Calculated properties

1. Ru2Pd4NiPtGe4 [I-42m, No. 121]: vdW-DF3-opt1 (remark: doubtful: the cell and its end members may not have kept one structure) formation energy referenced to the P-4m2 phases of RuPd2NiGe2 and RuPd2PtGe2 8.487 meV atom⁻¹